- dehydrated amorphous SiO₂ with strained, exposed Si sites and 1.4 free OH/nm², surface O atom (bonded to Si, and to C of the adsorbate; 1.8 Å below the adsorbate-free surface's top heavy atom) beside reacted C2H4 (inserted into a surface Si-O bond), θ = 0.69 nm⁻²: r²SCAN ΔSCF on r²SCAN+rVV10 geometries (remark: its lab check passed, but had no case like this; one small patch, and a learned potential made the glass; the surface is metastable, as it has a lower form; other products may be lower) O 1s XPS peak position on a binding-energy scale zeroed at the adsorbate-free surface's vacuum level and calibrated with one measured line 537.98 eV, O 1s core-level shift with respect to the substrate line -0.18 eV, initial-state contribution to the substrate-referenced oxygen 1s binding-energy shift -0.05 eV, O 1s final-state shift vs. the substrate line -0.13 eV
- clean α-Al₂O₃(0001) slab, O atom (bonded to H and C) of intact adsorbed EtCOOH, θ = 0.73 nm⁻²: PBEsol ΔSCF on r²SCAN+rVV10 geometries (remark: at best metastable, as a reacted form is lower; less sure, as electrons probably drifted into a level that the hole pulls down) O 1s XPS peak position on a binding-energy scale zeroed at the adsorbate-free surface's vacuum level and calibrated with one measured line 540.93 eV, O 1s core-level shift with respect to the substrate line 5.47 eV
- (1̄11)-oriented monoclinic HfO₂ after surface hydroxylation (2.3 × 10¹⁴ terminal and 2.3 × 10¹⁴ bridging OH groups/cm²), O atom (in C6H18HfN3O3; bonded to C, O and Hf) of the adsorbed product of the step O-Hf(NMe2)3* + O3 → O-Hf(NMe2)2(NMeCH2-OOOH)* (earlier: Hf(NMe2)4 binds at O-H and loses NMe2 as HNMe2), θ = 0.76 nm⁻²: HSE06 ΔSCF on r²SCAN+rVV10 geometries (remark: its lab check passed, but had no case like this; the product may have lower forms; less sure, as electrons probably drifted into a level that the hole pulls down) O 1s XPS peak position on a binding-energy scale zeroed at the adsorbate-free surface's vacuum level and calibrated with one measured line 538.63 eV, O 1s core-level shift with respect to the substrate line 3.43 eV